DFT results

When tetragonal CdHg2ZnTe4 in P-4m2 is calculated with r2SCAN+rVV10+SOC, the theoretical direct band gap is 0.162 eV.

When tetragonal CuCd2GaTe4 in I-42m is calculated with DFT-r2SCAN, the theoretical direct band gap is 0.763 eV.

When Ba3SrAg4Se6 in Cm (-1.5% biaxial strain in the (100) plane) is calculated with B3PW91, the theoretical direct band gap is 2.313 eV.

When rhombohedral KNbO3 in R3m is calculated with mBEEF, the theoretical direct band gap is 4.255 eV.

We ran r2SCAN0 on monoclinic Ag2B2SeTe3 in C2 (+1.5% biaxial strain parallel to (001)) and found that its theoretical direct band gap is 2.662 eV.

When monoclinic LuIn4GaN6 in C2/m is calculated with DFT-HSE06, the theoretical direct band gap is 1.177 eV.

When Sr2SSe in P4/mmm is calculated with B3PW91, the theoretical direct band gap is 3.664 eV.

We ran optB88-vdW on tetragonal Li2InGaSe4 in I-4 and found that its theoretical direct band gap is 1.649 eV.

When Rb3NaI4 in Cmmm is calculated with SOGGA11-X, the theoretical direct band gap is 6.029 eV.

We ran B1WC on β-Al2TiO5 (+2.4% strain along the [010] axis, no transverse cell relaxation) and found that its theoretical direct band gap is 4.771 eV.

When tetragonal GeSi9 in I-4 is calculated with DFT-HSE06, the theoretical direct band gap is 1.859 eV.

When monoclinic SeOF2 in P21/m is calculated with r2SCAN+D3(BJ), the theoretical direct band gap is 4.480 eV.

When trigonal SrHfV2O8 in P-3m1 is calculated with DFT-HSE06, the theoretical direct band gap is 4.793 eV.

When monoclinic TaNS in C2/m is calculated with DD-RSH-CAM, the theoretical direct band gap is 2.885 eV.

When rhombohedral Rb3YBr6 in R-3 is calculated with DFT-HSE06, the theoretical direct band gap is 5.651 eV.

We ran DD-r2SCANH on CsRbLiInH6 in P3m1 and found that its theoretical direct band gap is 4.011 eV.